Computed values

compound  method  remark  result  experiment
cubic Ir(111) on an orthorhombic Si2CN4(100) substrate  r2SCAN+rVV10 with HSE06 band edges  this method failed a lab check: a barrier's change between two metals on one substrate  electron barrier 3.51 eV; hole barrier 2.25 eV  -
monolayer ZrS2 on As(0001)  r2SCAN+rVV10 with HSE06 band edges  this method failed a lab check: a barrier's change between two contacts, against spectra  electron barrier 0.277 eV; hole barrier 1.71 eV  -
TiN(001)/LiF(001) interface  r2SCAN+rVV10 with HSE06 band edges  -  electron barrier 4.40 eV  -
VN(100)/1L WSSe (Se side down) junction  r2SCAN+rVV10 with HSE06 band edges  this method failed a lab check: a barrier's change between two contacts, against spectra  electron barrier 0.565 eV; hole barrier 1.36 eV  -
Y on InAs(001)  r2SCAN with HSE06 band edges  this method failed a lab check: a barrier's change between two contacts on one III–V crystal; this method failed a lab check: a barrier's change between two nitrides or other such compounds on Si or Ge  electron barrier -0.895 eV; hole barrier 1.14 eV  -
Au/InP(100) Schottky contact  r2SCAN with HSE06 band edges  this method failed a lab check: a barrier's change between two contacts on one III–V crystal; this method failed a lab check: a barrier's change between two nitrides or other such compounds on Si or Ge  electron barrier 0.498 eV; hole barrier 0.838 eV  Au on InP: Schottky barrier for electrons = 0.48 eV (single crystal, ECR plasma-etched surface without bias, close to unetched control; ideality factor 1.1, forward I-V), Schottky barrier for holes = 0.77 eV (interface Fermi level relative to valence band maximum)
tetragonal CuAl2(211) on a cubic AlSb(100) substrate, fit 2  r2SCAN+rVV10 with HSE06 band edges  this method failed a lab check: a barrier's change between two metals on one substrate  electron barrier 0.905 eV; hole barrier 0.649 eV  -
cubic Y2C3(100) on a cubic SrO(100) substrate  r2SCAN+rVV10 with HSE06 band edges  this method failed a lab check: a barrier's change between two metals on one substrate  electron barrier 0.788 eV; hole barrier 3.99 eV  -
orthorhombic Hf3AlN(010) on a cubic C(111) substrate, fit 2  r2SCAN+rVV10 with HSE06 band edges  this method failed a lab check: a barrier's change between two metals on one substrate  electron barrier 4.17 eV; hole barrier 1.13 eV  -
hexagonal MgB2(10-11) on a cubic MgO(100) substrate  r2SCAN+rVV10 with HSE06 band edges  this method failed a lab check: a barrier's change between two metals on one substrate  electron barrier 2.05 eV; hole barrier 4.64 eV  -
tetragonal YSi2(103) on a cubic CaO(100) substrate, fit 2  r2SCAN+rVV10 with HSE06 band edges  this method failed a lab check: a barrier's change between two metals on one substrate  electron barrier 1.94 eV; hole barrier 3.37 eV  -
cubic Au(110) on a tetragonal Bi2MgO6(110) substrate  r2SCAN+rVV10 with HSE06 band edges  this method failed a lab check: a barrier's change between two metals on one substrate  electron barrier -0.865 eV; hole barrier 1.93 eV  -